First-principles data

Within r2SCAN+rVV10 with HSE06 band edges, 1L-WS<sub>2</sub>/1L-GeBi<sub>2</sub>Te<sub>4</sub> (remark: this method failed a lab check: barrier for holes) is found to have a valence-band edge of GeBi<sub>2</sub>Te<sub>4</sub> above that of WS<sub>2</sub> of 0.464 eV. MgI2 on PbBi2Te4 was studied in r2SCAN+rVV10 with HSE06 band edges (remark: this method failed a lab check: barrier for holes), where its valence-band edge of PbBi<sub>2</sub>Te<sub>4</sub> above that of MgI<sub>2</sub> equals 1.23 eV. 1L-PdS<sub>2</sub>/1L-SnSe was studied in r2SCAN+rVV10 with HSE06 band edges (remark: this method failed a lab check: barrier for holes), where its valence-band edge of SnSe above that of PdS<sub>2</sub> equals 1.35 eV. 1L-PtSeS/1L-GeSe was studied in r2SCAN+rVV10 with HSE06 band edges (remark: this method failed a lab check: barrier for holes), where its valence-band edge of GeSe above that of PtSeS equals 1.44 eV. Within r2SCAN+rVV10 with HSE06 band edges, 1L-MoTeS/1L-WSTe (remark: unreliable, as it has next to no gap; this method failed a lab check: barrier for holes) is found to have a valence-band edge of WSTe above that of MoTeS of 1.15 eV. 1L-WTeS/1L-W<sub>0.25</sub>Mo<sub>0.75</sub>Se<sub>2</sub> was studied in r2SCAN+rVV10 with HSE06 band edges (remark: this method failed a lab check: barrier for holes), where its valence-band edge of W0.25Mo0.75Se2 above that of WTeS equals 0.488 eV. Within r2SCAN+rVV10 with HSE06 band edges, 1L-WS<sub>2</sub>/1L-ZrSe<sub>3</sub> (remark: this method failed a lab check: barrier for holes) is found to have a valence-band edge of ZrSe<sub>3</sub> above that of WS<sub>2</sub> of 0.0278 eV. SnSe2 on In2Se3-oct was studied in r2SCAN+rVV10 with HSE06 band edges (remark: this method failed a lab check: barrier for holes), where its valence-band edge of In<sub>2</sub>Se<sub>3</sub>-oct above that of SnSe<sub>2</sub> equals -0.373 eV. Within r2SCAN+rVV10 with HSE06 band edges, ZrS2 on MoTeS (remark: this method failed a lab check: barrier for holes) is found to have a valence-band edge of MoTeS above that of ZrS<sub>2</sub> of 0.734 eV. Within r2SCAN+rVV10 with HSE06 band edges, 1L-TiNBr/1L-WSSe (remark: unreliable, as it has next to no gap; this method failed a lab check: barrier for holes) is found to have a valence-band edge of WSSe above that of TiNBr of 1.38 eV. 1L-CdBr<sub>2</sub>/1L-Bi<sub>2</sub>Se<sub>3</sub> was studied in r2SCAN+rVV10 with HSE06 band edges (remark: this method failed a lab check: barrier for holes), where its valence-band edge of Bi<sub>2</sub>Se<sub>3</sub> above that of CdBr<sub>2</sub> equals 1.57 eV. 1L-CdI<sub>2</sub>/1L-GeSe was studied in r2SCAN+rVV10 with HSE06 band edges (remark: this method failed a lab check: barrier for holes), where its valence-band edge of GeSe above that of CdI<sub>2</sub> equals 1.69 eV.